Compound & Space group & System & Functional & Remark & Result \\
\hline
rhombohedral MgMnC$_{2}$O$_{6}$ & R$\bar{3}$ & -1% biaxial strain parallel to (10$\bar{1}$0) & r²SCAN & - & atomic volume 9.6 Å^3/atom \\
tetragonal RuCu$_{3}$ & I4/mmm & - & optPBE-vdW & - & E$_{form}$ 0.29 eV per atom \\
Ti2Ir & I4/mmm & - & MACE-MPA-0 (machine-learned potential) & - & elastic constant C$_{44}$ 99.27 GPa; VRH Poisson's ratio 0.328; v$_{L}$ (polycrystal) 5.654 km s⁻¹; speed of sound (shear waves, polycrystal) 2.861 km s⁻¹; θ$_{D}$ from elastic constants 384.6 K \\
In3Ga2P4Sb & R3m & - & PET-OMat-S (machine-learned potential) & - & lowest optical phonon frequency at Γ (imaginary shown as negative) 28.94 cm⁻¹ \\
tetragonal SrMg$_{2}$InZn & I4mm & with the lattice vectors of SrMg$_{2}$InSn & optB88-vdW & - & average DOS within approximately ±0.2 eV of the Fermi level 0.630 states/eV per atom \\
HfAlC2 & P4/mmm & +2.4% uniaxial strain along [001] & r²SCAN & - & lowest optical phonon frequency at Γ (imaginary shown as negative) 136.8 cm⁻¹ \\
tetragonal Sc$_{3}$Zn$_{2}$In & P4/mmm & - & TM & - & average DOS within approximately ±0.2 eV of the Fermi level 0.757 states/eV per atom \\
tetragonal AgLaPt & P4/nmm & - & PBEsol & - & average DOS within approximately ±0.2 eV of the Fermi level 0.433 states/eV per atom; G$_{H}$ 37.82 GPa; isotropic Young's modulus in the Voigt–Reuss–Hill (VRH) scheme 100.7 GPa; elastic constant C$_{11}$ 141.7 GPa; elastic constant C$_{12}$ 92.07 GPa; elastic constant C$_{13}$ 70.71 GPa \\
CoRh3Se8 & R-3m & - & HSE06 & - & theoretical electronic band gap 0.00 eV \\
rhombohedral Mg$_{2}$Zn$_{5}$O$_{7}$ & R3m & - & PBEsol & doubtful & static dielectric constant κ 8.8 \\
AuIn2 & Fm-3m & - & HISS & - & average DOS within approximately ±0.2 eV of the Fermi level 0.287 states/eV per atom; mean magnitude of the group velocity on the Fermi surface 14.21 10⁵ m/s \\
In2Ni2Te & P-6m2 & - & HSE06 & - & average DOS within approximately ±0.2 eV of the Fermi level 0.406 states/eV per atom; spin polarization P close to the Fermi level -18.66 %; largest single-site spin moment (m$_{max}$) 0.547 μB \\